Calculated properties

With SevenNet-l3i5 (machine-learned potential), we obtain for Mg₃STe₂(112̄0) surface (P3m1) (film thickness 4.4 Å) a surface energy of 0.23 J/m2.
Calculations on In₂NAs (Pmn2₁) with SevenNet-l3i5 (machine-learned potential) yield a formation energy of 0.08 eV/atom.
With PBEsol, we obtain for Sr incorporated on the K sublattice in potassium tetrachloropalladate(II) (P4/mmm) (sublattice concentration 1/8) (remark: doubtful: it includes the strain energy of another functional's geometry) a substitution energy of -1.65 eV.
With PBE+D4, we obtain for wurtzite cadmium selenide(101̄0) surface (P6₃mc) (film thickness 11.2 Å) a surface energy of 0.39 J/m2.
Calculations on PtSeTe(010) surface (Cm) (film thickness 3.9 Å) with PBEsol yield a surface energy of 0.58 J/m2.
Calculations on Ti₃CN₂ (P2₁/m) with GFN1-xTB (tight binding) yield a shear modulus (Hill average) of 114.1 GPa, a Young's modulus (Hill average) of 296.0 GPa and a Poisson's ratio (Hill average) of 0.298.
With PBEsol, we obtain for NaCl-type calcium selenide a Poisson's ratio (Hill average) of 0.228, a longitudinal speed of sound in a polycrystal of 5.023 km/s, a transverse speed of sound in a polycrystal of 2.983 km/s and an elastic Debye temperature of 334.8 K.
With PBEsol, we obtain for W₂CSi (P6̄m2) a computed band gap of 0.00 eV.
Calculations on zirconium nitride (I4/mmm) (-3% biaxial strain in the (001) plane) with PBE yield a lattice constant a of 3.153 Å and a lattice constant c of 4.656 Å.
With revPBE, we obtain for ordered Mg₀.₅Zn₀.₅O (P3m1) (remark: doubtful: it includes the strain energy of another functional's geometry) a formation energy of -1.90 eV/atom.
With PBE, we obtain for neutral Co on the Li site in CoScLiH₅ (P4/nmm) (32-atom simulation cell) a mean outward shift of the defect site's first shell of neighbours of -0.099 Å and a largest shift of a host atom of 0.458 Å.
Calculations on Br incorporated on the Te sublattice in AlGaLi₂Te₄ (I4̄) (doped with 25% bromine) with PBE yield a lattice constant c of 12.80 Å, a mean distance from the doped site to its 4 nearest neighbours of 2.791 Å and a change in volume per atom of 2.853 %.
Calculations on an ultrathin sheet of InScSe₃ (P3m1) (3-layer-thick film) with PBE+D3(BJ) yield a mean distance to the nearest neighbour of 2.592 Å, a height between the outermost atoms of 25.99 Å and a mean spacing of the layers of 9.646 Å.
With vdW-DF-cx, we obtain for Au incorporated on the Zn sublattice (site 5 of 6) in ordered Hg₀.₂₅Zn₀.₇₅S (P3m1) (doped with 5.56% gold) (remark: doubtful) a computed widest gap near the Fermi level of 0.800 eV.
Calculations on WTaN₂(100) surface (Imm2) (film thickness 4.4 Å) with PBE yield a work function of 4.20 eV.
With HSE06@PBE, we obtain for GeSi₅(100) surface (I4̄m2) (H-passivated thin film, t = 7.7 Å) a computed band gap of 1.88 eV.
Calculations on Bi substituting for Hf in Mg2GeHfO6 (R3) (1 in 4) with PBE (remark: doubtful: it includes the strain energy of another functional's geometry) yield a substitution energy of 8.41 eV.
With PBEsol, we obtain for Cd₄SSeTe₂ (Cm) a lowest optical phonon at the zone centre (negative if imaginary) of 28.31 cm⁻¹.
With PBE+D3(BJ), we obtain for a neutral missing Se atom (site 2 of 3) in WTaSSe₃ (P3m1) (24-site supercell, all Δμ = 0 relative to the elemental phases) a formation energy of 2.60 eV.
Calculations on PdCoFe₂(110) surface (P4/mmm) (film thickness 5.8 Å) with LDA yield a magnetic moment of 1.98 μB/atom.
Calculations on Ga incorporated on the Si sublattice in willemite-II silicon nitride (sublattice concentration 1/12) with PBEsol yield a net spin moment of the cell of 0.994 μB and a largest spin moment on one atom of 0.070 μB.
With PBEsol, we obtain for ordered PdGe₀.₅Si₀.₅ (P2₁/m) a lattice constant a of 5.635 Å, a lattice constant b of 3.489 Å, a lattice constant c of 6.192 Å, a density of 8.556 g/cm³, a mean distance to the nearest neighbour of 2.451 Å and a β of the conventional cell of 90.04 °.
Calculations on Ti2Ag (I4/mmm) with r2SCAN+rVV10 yield a density of states within about 0.2 eV of the Fermi level of 0.607 states/eV per atom and a mean Fermi velocity of 3.830 10⁵ m/s.
As measured, CoSi (P213) has a work function of 4.87 eV (polycrystal). With r2SCAN, we obtain for epsilon-cobalt monosilicide(001) surface (film thickness 8.9 Å) a work function of 4.52 eV.
Measurements on WSi2 (I4/mmm) find a work function of 4.62 eV. Calculations on C40 tungsten disilicide(0001) surface (film thickness 4.4 Å) with rev-vdW-DF2 yield a work function of 4.74 eV.
With PBEsol, we obtain for ordered Al₀.₂₅Ga₀.₇₅N (P3m1) a density of 5.444 g/cm³, a mean distance to the nearest neighbour of 1.924 Å, a lattice constant a of 3.164 Å, a lattice constant c of 10.28 Å, a mean distance from Al to its 4 nearest neighbours of 1.910 Å and a mean distance from Ga to its 4 nearest neighbours of 1.942 Å.
Calculations on an ultrathin sheet of tin monoxide (Pmn2₁) (3-layer-thick film) with PET-MAD-S 1.6+D3(BJ) (machine-learned potential) yield a cleavage energy of 0.35 J/m2.
With optB88-vdW, we obtain for a neutral missing Se atom in Mo₃TaS₆Se₂ (Imm2) (24-atom simulation cell) a density of states within about 0.4 eV of the Fermi level of 0.309 states/eV per atom.
Calculations on the (11-20) surface of Ba2CaF6 (P-3m1) (8.5 Å film) with PBEsol yield a surface energy of 0.37 J/m2.
With PBEsol, we obtain for Al₂NP(112̄0) surface (P3m1) (film thickness 3.5 Å) a computed smallest direct gap of 2.688 eV.
Calculations on an ultrathin sheet of niobium diselenide (R3̄m) (2-layer-thick film) with PBE+D3(BJ) yield a cleavage energy of 0.58 J/m2.
With PBE0@PBE, we obtain for ilmenite-type ZnGeO3 (R-3) a computed widest gap near the Fermi level of 5.056 eV and a computed gap between filled and empty levels of 5.056 eV.